First-principles data

Calculations on silicon-site beryllium in 3C-SiC (3C polytype, charge 0, spin 1, about C2v symmetry, nucleus: Be with 2 C at 1.78 to 1.79 Å, part of the defect, 2.11 Å from the atom with the most spin) with r²SCAN on HSE06 geometries yield a ⁹Be Fermi contact parameter of 4.47 MHz, a ⁹Be dipolar HFC constant A_dip (A∥ = A_iso + 2A_dip) of 0.72 MHz, a beryllium-9 nuclear quadrupole coupling constant (NQCC) of -1.48 MHz and an atomic spin population (Voronoi partitioning) of 0.112 electrons.

With HSE, we obtain for the vacancy-beryllium pair (Vac_N–Be_Al) in wurtzite AlN (charge +1, spin 1/2, about Cs symmetry, nucleus: Be with 3 N at 1.70 Å, part of the defect, 3.61 Å from the atom with the most spin) a ⁹Be Fermi contact parameter of 0.51 MHz, a ⁹Be dipolar HFC constant A_dip (A∥ = A_iso + 2A_dip) of -0.45 MHz, a beryllium-9 nuclear quadrupole coupling constant (NQCC) of 2.11 MHz, an asymmetry parameter η of 0.02, an atomic spin population (Voronoi partitioning) of 0.053 electrons and a p contribution to the site's PAW-sphere spin magnetisation of 0.002 electrons.

With HSE, we obtain for the vacancy-beryllium pair (Vac_C–Be_C) in cubic diamond (C) (charge -2, spin 1, about C3v symmetry, nucleus: Be with 3 C at 1.73 Å, part of the defect, 2.32 Å from the atom with the most spin) a ⁹Be Fermi contact parameter of 6.05 MHz, a ⁹Be dipolar HFC constant A_dip (A∥ = A_iso + 2A_dip) of -0.23 MHz, a beryllium-9 nuclear quadrupole coupling constant (NQCC) of 1.18 MHz, an asymmetry parameter η of 0.00, an atomic spin population (Voronoi partitioning) of -0.018 electrons and a PAW-sphere s spin population of the atom of -0.009 electrons.

Calculations on the vacancy-beryllium pair (Vac_B–Be_B) in h-BN in P6_3/mmc, no. 194 (at the measured lattice, charge -1, spin 1/2, about C1 symmetry, nucleus: Be with 3 N at 1.58 to 1.75 Å, part of the defect, 2.77 Å from the atom with the most spin) with r²SCAN on HSE06 geometries yield a ⁹Be Fermi contact parameter of 0.00 MHz, a ⁹Be dipolar HFC constant A_dip (A∥ = A_iso + 2A_dip) of -0.44 MHz, a beryllium-9 nuclear quadrupole coupling constant (NQCC) of 1.89 MHz and an atomic spin population (Voronoi partitioning) of 0.000 electrons.

Calculations on Be on Ga's site next to Zn on Ga's site in wurtzite GaN in P63mc (charge -1, spin 1/2, about C1 symmetry, nucleus: Be with 4 N at 1.80 to 1.83 Å, part of the defect, 1.81 Å from the atom with the most spin) with DD-PBE0 on HSE06 geometries yield a ⁹Be Fermi contact parameter of 3.76 MHz, a ⁹Be dipolar HFC constant A_dip (A∥ = A_iso + 2A_dip) of -0.91 MHz, a beryllium-9 nuclear quadrupole coupling constant (NQCC) of 0.27 MHz and an atomic spin population (Voronoi partitioning) of -0.003 electrons.